- H-terminated Si(100)-(2×1) (one H per dimer atom) vs. a-SiO₂ (4.1 OH/nm²), initial uptake of GeH4 with no inhibitor, 10 Pa precursor partial pressure: transition-state theory on rev-vdW-DF2//r2SCAN+rVV10 (no better than guessing on published processes) (remark: this method missed its lab check on sticking probabilities; first steps on ideal surfaces, not a film's selectivity; one patch of a glass that a learned potential made; the reference surface relaxed to a lower form; the slab has a lower form; this approach missed its lab check on selectivity) log₁₀[r_uptake(H-terminated Si)/r_uptake(SiO₂)] at 400 °C -3.4, log₁₀[r_uptake(H-terminated Si)/r_uptake(SiO₂)] at 500 °C -2.8, log₁₀[r_uptake(H-terminated Si)/r_uptake(SiO₂)] at 600 °C -2.4